Within r2SCAN, Ba5PtAg [P21/m] is found to have a volume of 49 Å³ per atom. c-zirconia was studied in r2SCAN shifted to the HSE06 gap, where its refractive index at long wavelengths equals 2.20, its electronic permittivity equals 4.84, its refractive index at 589 nm equals 2.25, its Abbe number equals 38, its onset of direct absorption at 1 per μm equals 5.50 eV and its calculated onset above band gap equals 0.52 eV. In experiments on it, the refractive index is 2.18 (cubic, at 589 nm, cubic zirconia) and the electronic permittivity is 4.8 (cubic).